First-principles data

[r2SCAN] trigonal tungsten cobalt phosphide WCoP8 [P-31c] (remark: metallic, and in good metals electrons carry most of the heat): Pugh's ratio B/G = 1.25, vl = 7.66 km s⁻¹, speed of sound (transverse waves) = 4.77 km s⁻¹, average sound velocity = 5.25 km s⁻¹, T_Debye = 642 K, κL,min = 1.6 W m-1 K-1
[r2SCAN] tetragonal strontium oxide Sr5O4 [I4/m]: Pugh's ratio B/G = 1.52, vl = 5.25 km s⁻¹, speed of sound (transverse waves) = 3.11 km s⁻¹, average sound velocity = 3.44 km s⁻¹, T_Debye = 377 K, κL,min = 0.86 W m-1 K-1
[r2SCAN] triclinic La2B4O9 [P-1]: Pugh's ratio B/G = 1.88, vl = 6.97 km s⁻¹, speed of sound (transverse waves) = 3.89 km s⁻¹, average sound velocity = 4.33 km s⁻¹, T_Debye = 592 K, κL,min = 1.7 W m-1 K-1
[r2SCAN+rVV10] hexagonal strontium palladium copper antimonide Sr2PdCuSb2 [P-6m2] (remark: metallic, and in good metals electrons carry most of the heat): Pugh's ratio B/G = 1.89, vl = 4.06 km s⁻¹, speed of sound (transverse waves) = 2.26 km s⁻¹, average sound velocity = 2.52 km s⁻¹, T_Debye = 252 K, κL,min = 0.54 W m-1 K-1
[r2SCAN] Cs2CO3 [P21/c]: Pugh's ratio B/G = 2.42, vl = 2.86 km s⁻¹, speed of sound (transverse waves) = 1.48 km s⁻¹, average sound velocity = 1.65 km s⁻¹, T_Debye = 178 K, κL,min = 0.42 W m-1 K-1
[r2SCAN] tetragonal intermetallic ZrPd12In3 [P4/mmm] (remark: metallic, and in good metals electrons carry most of the heat): Pugh's ratio B/G = 3.18, vl = 4.59 km s⁻¹, speed of sound (transverse waves) = 2.16 km s⁻¹, average sound velocity = 2.43 km s⁻¹, T_Debye = 287 K, κL,min = 0.78 W m-1 K-1
[r2SCAN+rVV10] NiP2Se6 [C2]: Pugh's ratio B/G = 1.88, vl = 3.06 km s⁻¹, speed of sound (transverse waves) = 1.71 km s⁻¹, average sound velocity = 1.90 km s⁻¹, T_Debye = 198 K, κL,min = 0.44 W m-1 K-1
[r2SCAN+rVV10] C18H20Cu2I2N2O4S2 [P-1]: Pugh's ratio B/G = 2.08, vl = 3.53 km s⁻¹, speed of sound (transverse waves) = 1.91 km s⁻¹, average sound velocity = 2.13 km s⁻¹, T_Debye = 288 K, κL,min = 0.84 W m-1 K-1